Task: estimate the RPBE on r2SCAN geometries result for substitutional In on the Cu site in amorphous Cu50Ta50 (avg. over sites) (remark: not checked against measurements; a learned potential made the glass; only 2 sites gave a value).
Answer: E_sub with μ_In and μ_Cu set to the bulk elements 0.72 eV

Q: What does r2SCAN on HSE06 geometries give for interstitial Mo in 4H-SiC in P63mc (4H polytype, charge +3, spin 3/2, about C3v symmetry, nucleus: C with 4 Si at 1.76 to 1.89 Å, 4.02 Å from the atom with the most spin, mean of 3 alike) (remark: the ground state is unsure)?
A: The integrated spin magnetization in the atom's Voronoi volume is 0.026 electrons.

Q: What does binary-encounter-Bethe (BEB) theory on G0W0 levels//ωB97X-D3(BJ) give for gaseous GaF(OH)2 (name: fluorodihydroxogallium) (remark: not checked against measurements)?
A: The total electron-impact ionization cross section at 15 eV is 0.399 Å², the total electron-impact ionization cross section at 20 eV is 1.78 Å², the total electron-impact ionization cross section at 30 eV is 4.06 Å², the total electron-impact ionization cross section at 50 eV is 6.53 Å², the total electron-impact ionization cross section at 70 eV is 7.50 Å² and the total electron-impact ionization cross section at 100 eV is 7.87 Å².

Task: estimate the transition-state theory on PBE0-D3(BJ) on r2SCAN+rVV10 geometries result for one HCl molecule in GeSe2 (amorphous) (remark: not checked against measurements; a learned potential made the glass; may hold only below about 10^4 Pa; uncertain by an order of magnitude or more; a real film may be far more permeable; in some cells the gas only turns or shifts at the saddle, or the barrier is only a lower bound for its path, or a lower path may be missing, or the top is approximate, as no saddle converged, or one of the path's saddles is unconfirmed, so the barrier may be too low).
Answer: dilute-gas permeability at 25 °C (log10 of the value in mol/(m s Pa), median of 5 cells) -22.9

Q: What does DD-PBE0 on r2SCAN geometries give for amorphous La2O3 with one added Ca atom (midgap Fermi level) (remark: not checked against measurements; a learned potential made the glass)?
A: The preferred charge state is 2 e.

Task: estimate the GGA-PBEsol result for the band of the symmetric N-C stretch of CH3 bonded to N (mixed with the torsion of OH bonded to Si; the lower in wavenumber of 2 such; one mode per cell) at the reacting site after the step O-SiMe3* + SiH(NMe2)3 → O-SiH(NMe2)2* + SiMe3(NMe2) (earlier: SiMe3(NMe2) binds at O-H and loses NMe2 as HNMe2) on (101)-oriented alpha-cristobalite SiO2 with 4.9 Q3 Si-OH surface sites per nm² (cell area 1.6 nm²) (remark: not checked against measurements; the product may have lower forms; rough, from few k-points).
Answer: sum of the two in-plane components of the infrared intensity per cell 26 km/mol

Q: What does HSE give for a Be atom occupying an Al lattice site in alpha-aluminium oxide in No. 167 (charge +2, spin 3/2, about C3 symmetry, nucleus: Al with 6 O at 1.83 to 2.00 Å, 1.9 Å from the atom with the most spin, mean of 3 alike) (remark: the isotropic part lacks core polarization)?
A: The ²⁷Al isotropic hyperfine coupling constant is -8.27 MHz and the ²⁷Al dipolar hyperfine coupling b (A_∥ = a_iso + 2b) is 0.48 MHz.

Q: What does HSE give for a F atom occupying an O lattice site adjacent to a N atom occupying an O lattice site in hexagonal lanthanum(III) oxide (charge -1, spin 1/2, on the O site with 6 La at a mean 2.73 Å and the O site with 4 La at a mean 2.39 Å, about Cs symmetry, nucleus: F with 6 La at 2.73 to 2.87 Å and 5 O at 3.02 to 3.10 Å, part of the defect, 5.04 Å from the atom with the most spin) (remark: this charge is never the stable one; the defect's images may have set the spin's place; in a test radical the isotropic part was over 25% off the all-electron value)?
A: The isotropic part of the fluorine-19 hyperfine coupling is -0.44 MHz and the anisotropic ¹⁹F hyperfine constant b (A∥ = a + 2b) is 2.53 MHz.

Task: estimate the r2SCAN ΔSCF on r2SCAN+rVV10 geometries result for a surface O atom (bonded to H and 2 Ti; level with the adsorbate-free surface's top heavy atom) beside the adsorbed product of the step H2O → OH* + H* (H2O dissociates at a bond to H) on pristine rutile TiO2(110) (at a coverage of 0.87/nm²) (remark: the product may have lower forms).
Answer: BE(O 1s) relative to E_vac of the surface prior to adsorption (single-line experimental calibration) 537.32 eV, O 1s core-level shift with respect to the substrate line 1.27 eV, O 1s initial-state shift vs. the substrate line -0.02 eV and final-state contribution to the O 1s core-level shift relative to the substrate peak 1.29 eV

Q: What does GGA-PBEsol give for the band of the antisymmetric deformation of CH3 bonded to Ga and Mo (the higher in wavenumber of 2 such; one mode per cell) at the reacting site after the step GaMe3 → GaMe2* + Me* on bare Mo(110) surface (cell area 1.1 nm²) (remark: not checked against measurements; the product may have lower forms)?
A: The absolute IR intensity A per cell (E-field perpendicular to the surface) is 2.2 km/mol.

Q: What does RPBE//r2SCAN+rVV10 give for the reaction O-ZrCl3* + H2O → O-ZrCl2(OH)* + HCl (co-reactant's ligand exchange; following O-H* + ZrCl4 → O-ZrCl3* + HCl; the grafted Zr is bonded to one O and one OH of the surface) on OH-terminated amorphous HfO2 (6.7 OH nm⁻²) (1.19 nm² supercell) (remark: r2SCAN+rVV10 missed its lab check on barriers; a higher saddle may lie on the way; one patch of a glass that a learned potential made; the barrier may be largely the molecule's release from another site; the saddle may be that of another motion)?
A: The activation energy from the adsorbed state is 0.90 eV, the ΔE‡ relative to separated reactants is 0.51 eV, the ΔE‡_rev (adsorbed products → TS) is 0.13 eV and the overall kinetic barrier (largest E_later − E_earlier over all pairs of states, counting desorption) is 0.90 eV.

Task: estimate the LAK on r2SCAN geometries result for an H on metal at interstitial H (charge -1) in amorphous InZnO_x (In/Zn = 1/1) (remark: such values missed their lab check, which had only other elements; a learned potential made the glass; some sites may ionize in a larger cell; some sites aren't minima in HSE06; some sites include a lasting rearrangement of the glass; most sites probably have a lower form).
Answer: average absolute quadrupolar coupling constant C_Q of H-2, 9 sites bonded to 1 In and 1 Zn 0.069 MHz, average absolute quadrupolar coupling constant C_Q of H-2, 3 sites bonded to 1 In and 2 Zn 0.051 MHz and ⟨abs(C_Q)⟩ of ²H over 5 sites bonded to 2 Zn 0.053 MHz

Q: What does HSE give for a C atom occupying an O lattice site in rutile stannic oxide (spin state with total moment 0 μB for defect charge +6 and 1 μB for defect charge +5) (remark: it has rearranged away from the named sites; the same atoms are lower as another defect; one charge is never the lowest (negative U); an unsure charge correction; such energies were too low in their lab check)?
A: The vertical photoionisation energy for electron release from charge state +5 is 2.36 eV and the vertical emission energy for recombination of a valence band hole with the defect in charge state +5 is 0.50 eV.

Task: estimate the r2SCAN on r2SCAN+rVV10 geometries result for the reaction Si-O + H2S → Si-SH + H-O of one molecule with one Si-O bond in BPSG oxide with atomic ratios B/Si = 3/14 and P/Si = 2/14 (simulation cell Si28B6P4O75) (for one representative 1.61 Å Si–O bond, attacked Si coordinated by 4 O, leaving O by 2 Si, Si–O–Si angle 150°) (remark: the same calculation in r2SCAN+rVV10 missed its lab check on reaction energies; the glass is a bond-switching model).
Answer: energy of the product minus that of the free molecule plus the empty glass 1.70 eV

Task: estimate the rev-vdW-DF2//r2SCAN+rVV10 result for the etch step (*Ge)(*Si)(*SiH)Ge(OH) + H2O(g) → (*Ge)(*SiH)Ge(OH)2 + *SiH (H2O breaking the Ge-Si back bond) on (100) surface of Si0.5Ge0.5 in the 2×1 reconstruction with one H at each end of every dimer (initial d(Ge–O) = 1.81 Å, d(Ge–Si) = 2.40 and 2.48 Å, d(Ge–Ge) = 2.45 Å at the reacting Ge, cleaved bond 2.40 Å, cell area 1.22 nm²) (remark: r2SCAN+rVV10 missed its lab check on barriers; one random arrangement of the alloy).
Answer: activation energy from the adsorbed state 1.73 eV, E(TS) − E(separated reactants) 1.27 eV and reverse barrier height 1.00 eV

Task: estimate the r²SCAN result for a N atom occupying an O lattice site in bixbyite indium sesquioxide in No. 206 (remark: this charge state isn't settled).
Answer: Bader charge of the N atom in charge state +5 0.48 e

Task: estimate the HSE result for Ce on B's site in Al7BN8 in Cm (an ordered alloy) (remark: not checked against measurements).
Answer: full width at half maximum of the emission band at 300 K for electron capture at charge +1 0.65 eV

Q: What does optB88-vdW//rev-vdW-DF2 give for the reaction Cu(P(CH3)3)(acac)* + O* → Cu(P(CH3)3)* + CH3C(O)2CHC(CH3)O* on Cu(111) (acac: acetylacetonate) (remark: this method puts whole depositions too far uphill)?
A: The Δ_rE for separately adsorbed species is 0.70 eV.

Task: estimate the rev-vdW-DF2 result for the reaction WF6* → WF5* + F* on Si-terminated tetragonal WSi2(112) precovered with 7.2 H per nm² (1.24 nm² cell) (remark: this method missed its lab check on clean surfaces' barriers; the layer rearranges into a higher form than its reference, and a lower one may exist; only an estimate, as no saddle converged).
Answer: forward activation barrier from the adsorbed reactant 0.43 eV

Q: What does RPBE on r2SCAN+rVV10 geometries give for a shorted capacitor of polar (Pca21) Hf0.5Zr0.5O2 (001) between N-ended TiN(111) electrodes (8 cation planes thick, ordered alloy, rock-salt TiN strained to fit the film, abrupt single-domain model, polarization counted from cubic fluorite, with 1/2 O added and 1/2 H added for each outermost cation at its top interface, polarized toward the top interface) (remark: not checked against measurements; an electrode reconstructed)?
A: The out-of-plane E-field in the film (negative if depolarizing) is 1.5 MV/cm.

Q: What does harmonic transition-state theory on RPBE//rev-vdW-DF2 give for the elementary step SiH3N(CH3)2* → SiH2N(CH3)2* + H* on the Si termination of C54-TiSi2(111) at 8.8 nm⁻² Si precoverage (surface cell area 1.36 nm²) (remark: the reactant is unbound in this method, so this means little)?
A: The log10 of the rate constant of the forward reaction in s⁻¹ at 200 °C is 5.3, the log10 of the rate constant of the forward reaction in s⁻¹ at 300 °C is 6.4 and the log10 of the rate constant of the forward reaction in s⁻¹ at 400 °C is 7.2.

Task: estimate the harmonic transition-state theory on rev-vdW-DF2 result for PtF4* → PtF3* + F* on Si-terminated PtSi(011) (b < a < c) with 12.7 Pt nm⁻² preadsorbed (surface cell area 1.58 nm²) (remark: this method missed its lab check on clean surfaces' barriers; the surface itself rearranges; the layer rearranges into a lower form than its reference; an adsorbed state may be short-lived; the layer has a lower arrangement that the search missed; counts from the reactant's rearranged layer; the top may be too high, as its layer is in a higher form than the reactant's; the layer is metastable).
Answer: log10 of the rate constant of the forward reaction in s⁻¹ at 200 °C 10.9, log10 of the rate constant of the forward reaction in s⁻¹ at 300 °C 11.3 and log10 of the rate constant of the forward reaction in s⁻¹ at 400 °C 11.5

Task: estimate the LAK ΔSCF on r2SCAN geometries result for an O atom (bonded to 2 Hf at 1.90 to 1.95 Å with an angle of 140°; 2.5 Å from the defect's centre; 2.7 Å into the monoclinic HfO2(001) from the electrode's outer plane) at an O vacancy (1.9 Å into the monoclinic HfO2(001) from the electrode's outer plane) in a stack of TaN(001)/monoclinic HfO2(001)/TaN(001) (remark: atoms' shifts narrowly missed their lab check; one small model of the interface; the stack has a lower, rebuilt form; atoms move off their sites; the oxide's binding energies are probably too high).
Answer: O 1s CEBE (zero at E_F, scale calibrated to one measured line) 530.60 eV

Q: What does r2SCAN+rVV10 give for a loss peak (mostly the scissor of NH2 bonded to Si) in the infrared difference spectrum (after less before, reacting groups only, field normal to the surface, 20 cm-1 line width) of the step Ru(chd)(CO)3 → Ru(chd)(CO)2* + CO (chd = 1,3-cyclohexadiene) on β-Si3N4(0001) with 6.0 NH2 and 6.0 NH per nm² (1.5 nm² cell) (remark: not checked against measurements; the product may have lower forms)?
A: The I_IR lost per cell (one line of equal height) is 100 km/mol.

Task: estimate the harmonic transition-state theory on r2SCAN+rVV10//rev-vdW-DF2 result for the reaction CH2C(O)CHCHCHC* + O* → CH2C(O)CCHCHC* + OH* on Pt(111) (remark: the same calculation in rev-vdW-DF2 missed its lab check on barriers).
Answer: log₁₀(k_1/s⁻¹), forward step, per site with θ = 1 for each adsorbed reactant, T = 200 °C -0.8, log₁₀(k_1/s⁻¹), forward step, per site with θ = 1 for each adsorbed reactant, T = 300 °C 1.7, log₁₀(k_1/s⁻¹), forward step, per site with θ = 1 for each adsorbed reactant, T = 400 °C 3.5 and log10 of the reverse reaction rate per site in s⁻¹ at unit coverages and 300 °C 3.0

Q: What does rev-vdW-DF2 give for an ordered monolayer of the alcohol C12H26O (R-OH → RO* + H*, R = dodecyl, H* on a surface anion) on bare Ga2O3(010) in its β phase (areal density 2.91 nm⁻², 2-molecule supercell) (remark: not checked against measurements; the uncoated surface has a lower, rebuilt form)?
A: The reaction energy per molecule relative to the uncoated surface and gas-phase molecules (negative = favorable) is -2.87 eV and the reaction energy per unit area relative to the uncoated surface and gas-phase molecules (negative = favorable) is -8.4 eV/nm².

Q: What does ωB97X-D3(BJ) give for the product complex of the gas-phase protolysis Co(Me-amd)2 + HCl → Co(Me-amd)Cl + HMe-amd (quartet; HMe-amd: N,N'-dimethylacetamidine, Me-amd: N,N'-dimethylacetamidinate)?
A: The S_rel (298 K, 1 bar, separated reactants as zero) is -135.2 J/(mol K), the Hirshfeld partial charge summed over the first reactant's atoms is 0.25 e and the fragment spin population of reactant 1 is 2.92.

Q: What does r2SCAN+rVV10//rev-vdW-DF2 give for the reaction Hf(CH3)(Cp)* → Hf(Cp)* + CH3* on Hf/N-terminated HfN(100) (remark: this method puts whole depositions too far uphill)?
A: The Δ_rE for separately adsorbed species is 0.70 eV.

Q: What does optB88-vdW//rev-vdW-DF2 give for CH3 on Cp-precovered Ru(0001) (1.9 Cp/nm²) (surface cell area 1.59 nm²) (remark: the same calculation in rev-vdW-DF2 missed its lab check on clean surfaces; the clean surface's cell may differ in width)?
A: The shift in adsorption energy vs. the clean surface (positive if weaker) is 0.15 eV.

Task: estimate the LAK on r2SCAN geometries result for an O atom (bonded to 3 In; 3.17 Å from the defect) at two interstitial H from a split H2 (charge 0; as one H on metal and a hydroxyl; the metals nearest to either H are Zn at 1.6 Å, Zn at 1.7 Å, In at 2.6 Å, Zn at 2.6 Å and In at 2.6 Å) in amorphous InZnO_x (In/Zn = 2/1) (remark: such values missed their lab check; a learned potential made the glass).
Answer: nuclear quadrupole coupling constant C_Q of ¹⁷O 2.30 MHz

Q: What does HSE give for Mg on Al's site in rhombohedral LaAlO3 in R-3c (remark: a lower state may be missing; the carriers may be the host's own; a charge may not be stable; a further charge may be stable; not checked against measurements)?
A: The most positive thermodynamically stable charge state is 1 e.

Task: estimate the r2SCAN+rVV10//rev-vdW-DF2 result for the reaction TiF* + H* → Ti* + HF* on Si/Ti-terminated Ti5Si3(0001) (remark: this method puts whole depositions too far uphill; run without spin, with rev-vdW-DF2's change with spin added; the program warned about an electronic state).
Answer: Δ_rE for separately adsorbed species 3.30 eV